When Y4NiCr3O12 (P-1) is calculated with r2SCAN+U, the 4d orbital population per Y atom (occupied states) is 1.2, the centroid of the occupied Y 4d PDOS (E_VBM = 0) is -3.84 eV, the 3d orbital population per Ni atom (occupied states) is 8.2, the centroid of the occupied Ni 3d PDOS (E_VBM = 0) is -3.36 eV, the 3d orbital population per Cr atom (occupied states) is 4.1 and the centroid of the occupied Cr 3d PDOS (E_VBM = 0) is -2.74 eV.
We ran HSE on CsFe(CO3)2 (R-3) and found that its largest sphere-integrated Fe moment magnitude is 4.11 Bohr magnetons.
When ScMgGa2 (Cmcm) is calculated with r²SCAN, the interband ε_2 averaged over 800–2500 nm is 28.
We ran r²SCAN on Zr3CuC (Cmcm) and found that its plasma energy is 2.80 eV, its Fermi velocity v_F (rms) is 3.29 ×10⁵ m/s, its λ × ρ_0 is 21.3 ×10⁻¹⁶ Ω m², its lowest Drude plasma frequency is 2.56 eV, its largest principal plasma frequency is 3.15 eV and its resistivity scaling figure of merit ρλ for the best axis is 17.3 ×10⁻¹⁶ Ω m².
When Cu2Au3Zn3 (P-62m) is calculated with r²SCAN, the interband contribution to ε_2 at 3 eV is 8.9 and the interband contribution to ε_2 at 5 eV is 5.5.
We ran r²SCAN on SrNiRh2Ga4 (R-3m) and found that its interband contribution to ε_2 at 3 eV is 7.7 and its interband contribution to ε_2 at 5 eV is 6.1.
When Pb2(CN2)Br2 (C2/m) is calculated with r2SCAN + SOC, the VB spin splitting is 0.00 meV, the valence-band spin-splitting constant is 0.00 eV Å, the CB spin splitting is 0.00 meV and the conduction band spin splitting parameter α_c is 0.00 eV Å.
We ran r²SCAN on Li6Gd(BO3)3 (P21/c) and found that its ΔE to next VB (same spin) is 0.00 eV.
When La4NBrCl4 (C2/m) is calculated with r2SCAN+rVV10, the plasmonic quality factor −ε_1/ε_2 at 633 nm is 0.19, the total solar absorptance of an opaque surface is 65 %, the daylight transmission at 10 nm thickness is 71 %, the hyperbolic window width is 0.57 eV and the interband ε_2 averaged over 800–2500 nm is 7.3.
We ran r²SCAN on C2H18N18 (P-1) and found that its r²SCAN energy gap without spin-orbit interaction is 2.25 eV.
We ran HSE on Ti3Ni4P4 (Immm) and found that its calculated band gap E_g is 0.00 eV.
When Li3SbSe3 (R3c) is calculated with r²SCAN, the 5s orbital population per Sb atom (occupied states) is 1.8, the centroid of the occupied Sb 5s PDOS (E_VBM = 0) is -8.12 eV, the 5p orbital population per Sb atom (occupied states) is 2.6, the 4p orbital population per Se atom (occupied states) is 4.9 and the centroid of the occupied Se 4p PDOS (E_VBM = 0) is -1.66 eV.